Calculated properties

an O vacancy near the interface of HfO2/SiO2 on Si(001), 0.3 Å into the Si from interface 1, the upper (001) face of Si against SiO2, total charge 0, reaction: Si-Si + NH3 → Si-NH2 + H-Si | r2SCAN + transition-state theory with a kT/h prefactor (remark: one path at one site in one model; not checked against measurements) | base-10 logarithm of the zero-point-corrected forward rate in s⁻¹ at 125 °C: -32.9 | base-10 logarithm of the zero-point-corrected forward rate in s⁻¹ at 400 °C: -13.9 | log10 of the ZPE-corrected reverse rate constant in s⁻¹ at 125 °C: -3.3 | log10 of the ZPE-corrected reverse rate constant in s⁻¹ at 400 °C: 3.6
In-substituted Si3Ge (P-4m2, 1.56% of Ge atoms replaced, dopant density 1.9×10²⁰ cm⁻³), ordered alloy, periodic array of neutral dopants, at the undoped r2SCAN lattice, no spin-orbit coupling | TASK on r2SCAN geometries (remark: not checked against measurements) | Fermi level position below the valence band maximum of the undoped host at the same hole concentration with a jellium background: 0.138 eV
hydroxylated (-111) face of monoclinic-phase HfO2 bearing 2.3 terminal and 2.3 bridging OH groups per square nanometer, surface O atom (bonded to 2 Hf, and to Hf of the adsorbate; 0.7 Å below the adsorbate-free surface's top heavy atom; one of 2 alike) beside the adsorbed product of the step O-H* + O-HfI3* → (O)2HfI2* + HI (earlier: HfI4 binds at O-H and loses I as HI), coverage 0.76 per nm² | HSE06 ΔSCF on r2SCAN+rVV10 geometries (remark: its lab check passed, but had no case like this; the product may have lower forms) | O 1s XPS binding energy referred to the vacuum level of the surface before adsorption and calibrated to a single measured peak: 535.21 eV | O 1s BE shift from the substrate signal: 0.01 eV
CHCHCHC(C)C* dissociation into CHCHCH* and CCC* on the Ni/Si-terminated NiSi(111) surface | harmonic transition-state theory on RPBE//rev-vdW-DF2 | log10(k1/s⁻¹), forward step, T = 200 °C: 3.8 | log10(k1/s⁻¹), forward step, T = 300 °C: 5.4 | log10(k1/s⁻¹), forward step, T = 400 °C: 6.6 | log10 of the reverse rate coefficient in s⁻¹ per surface site at 300 °C, for unit coverages of the reacting species: -0.2
second transition state in the aqueous cleavage of the Si-N bond of SiH(OH)2-NHSiH3 (a cluster model of silicon nitride) by HF with H3O⁺, 3 further explicit waters, etchant at 1 mol/L, its parts already together, associative path; at this point: Si-N breaks | ωB97M-V/SMD//B3LYP-D4 | Si-N Wiberg bond order (bond to the leaving group): 0.05 | net atomic charge of the silicon centre from intrinsic atomic orbitals: 1.73 e | IAO partial charge of the leaving nitrogen atom: -1.02 e
gas-phase reaction [AlMe2(SMe)]2 → 2 AlMe2(SMe) | a collision-limit estimate on PBE0-D3(BJ) (remark: not checked against measurements) | upper bound on log10(k∞/s⁻¹) at 200 °C: 0.8 | upper bound on log10(k∞/s⁻¹) at 300 °C: 4.3 | upper bound on log10(k∞/s⁻¹) at 400 °C: 6.7
gaseous MgCp, name: (cyclopentadienyl)magnesium | ωB97M-V without VV10//ωB97X-D3(BJ) (remark: not checked against measurements) | isotropic static electronic polarizability: 14.6 Å3
Ru5 cluster adsorbed on the bare WC(0001) surface with W termination, lowest flat-lying form | r2SCAN+rVV10 | d_min(Ru-Ru) in the cluster: 2.61 angstrom | d_min(W_surf): 2.48 angstrom | total Bader charge of the cluster: -2.24 e | net Hirshfeld spin moment of the cluster: 0.0 μ_B | energy to detach the cluster from the support with its shape held frozen (positive if bound): 20.19 eV
Ge + La system (two neutral atoms in free space), lowest electronic state found | scalar-relativistic r2SCAN | highest occupied one-electron energy level at an internuclear separation of 1.3 Å: -2.53 eV | highest occupied one-electron energy level at an internuclear separation of 1.4 Å: -2.67 eV | highest occupied one-electron energy level at an internuclear separation of 1.5 Å: -2.83 eV | highest occupied one-electron energy level at an internuclear separation of 1.6 Å: -2.96 eV | highest occupied one-electron energy level at an internuclear separation of 1.8 Å: -2.93 eV | highest occupied one-electron energy level at an internuclear separation of 2 Å: -3.10 eV
amorphous indium gallium zinc oxide with an atomic ratio of In:Ga:Zn = 1:1:4, Zn atom (neighbours O at 1.92, 2.04, 2.08 and 2.11 Å; nearest metal Zn at 2.76 Å; 1.85 Å from the defect) at an O vacancy (charge +1; the missing O was bonded to 4 Zn; nearest metals Zn at 1.8 Å, Zn at 1.9 Å, Zn at 2.0 Å, Zn at 3.0 Å and Zn at 3.3 Å) | r2SCAN (remark: not checked against measurements; a learned potential made the glass; it may ionize in a larger cell; the isotropic part lacks core polarization; this form is never the stable one in HSE06) | ⁶⁷Zn isotropic hyperfine parameter A_iso: 25.4 MHz | principal value of A(⁶⁷Zn) with the smallest magnitude: 21.8 MHz | principal ⁶⁷Zn HFCC (middle in magnitude): 24.7 MHz | largest-magnitude principal value of the ⁶⁷Zn hyperfine tensor: 29.7 MHz
vacancy-compensated Ba-doped Pca2₁ HfO2, Ba on 3.12% of cation sites and vacancies on 1.56% of O sites, clamped to the polar phase's (001) plane at -1% biaxial strain, in its own lowest orientation, one quasi-random Hf31BaO63 cell | PBEsol (remark: not checked against measurements) | min(apc, bpc, cpc): 4.970 angstrom | pseudocubic lattice parameter bpc, with apc ≤ bpc ≤ cpc: 5.102 angstrom | largest pseudocubic lattice parameter: 5.196 angstrom
missing germanium atom near the interface of pseudomorphic Si0.75Ge0.25 on Si(001), 4.9 Å into the Si0.75Ge0.25 from interface 1, at a site bonded to 1 Ge + 3 Si | HSE06 (remark: one site in one model) | net spin magnetic moment in charge state -1: 1 μ_B | shortest Si–Si internuclear distance across the vacancy with defect charge q = -1: 2.81 angstrom | maximum on-site spin moment from Hirshfeld partitioning, on Si, charge state -1: 0.28 μ_B
amorphous indium gallium zinc oxide with an atomic ratio of In:Ga:Zn = 1:3:6, O atom (bonded to 4 Zn; 3.71 Å from the defect) at an O vacancy holding one H (charge +1; as H on metal; the missing O was bonded to 2 Ga and 2 Zn; nearest metals Ga at 1.9 Å, Zn at 2.1 Å, Zn at 2.5 Å, Ga at 3.0 Å and Zn at 3.1 Å) | LAK on r2SCAN geometries (remark: such values missed their lab check; a learned potential made the glass) | ¹⁷O quadrupole coupling C_Q (eQV_zz/h): 2.20 MHz
an isolated pair of neutral F and Mn atoms, lowest electronic state found, spin-unrestricted | scalar-relativistic CCSD(T) (remark: unlike r2SCAN's) | excess of α over β electrons at an interatomic distance of 0.4 Å: 2 | excess of α over β electrons at an interatomic distance of 0.6 Å: 0.00 | excess of α over β electrons at an interatomic distance of 0.7 Å: 0.00 | excess of α over β electrons at an interatomic distance of 1 Å: 0.00
C2H4 adsorbed on Mo(111) | r2SCAN+rVV10//rev-vdW-DF2 (remark: the same calculation in rev-vdW-DF2 missed its lab check) | chemisorption or physisorption energy (negative if bound): -1.79 eV | formation energy ΔEf with respect to gaseous CH4 and H2: 0.82 eV
the gas-phase oxidative addition Ru(CH2CHCHCH2)(CO)2 + Si2H6 → Ru(CH2CHCHCH2)(SiH3)2(CO)2 | ωB97M-V//ωB97X-D3(BJ) | Eckart tunneling coefficient of the highest-lying transition state at 100 °C: 1 | Eckart tunneling coefficient of the highest-lying transition state at 200 °C: 1 | Eckart tunneling coefficient of the highest-lying transition state at 300 °C: 1 | Eckart tunneling coefficient of the highest-lying transition state at 400 °C: 1